First-principles data

(11-20) K2ClBr surface (R-3m), 4.5 Å film
functional: GGA-PBE
remark: doubtful: it includes the strain energy of another functional's geometry
surface energy: 0.21 J/m2

(010) CaCdS2O8 surface (Amm2), 10.4 Å film
functional: PET-OMAD-S (machine-learned potential)
surface energy: 0.24 J/m2